Calculated properties

Q: What does r2SCAN+rVV10 with HSE06 band edges give for interstitial Fe in 2H-WS2 (space group P63/mmc) (remark: a lower state may be missing; less sure for a partly filled d or f shell)?
A: The ε(0/+1) − Ev is 0.89 eV and the Ec − ε(0/+1) is 0.69 eV.

Q: What does G₀W₀@r2SCAN + r2SCAN relaxation energies give for the point defect Ta_Zr in polar orthorhombic zirconia (remark: spin-orbit coupling matters here, and is left out; less sure for a partly filled d or f shell; the host's gap may be too narrow; not converged with the cell's size; not checked against measurements)?
A: The ε(0/+1) − Ev is 4.84 eV.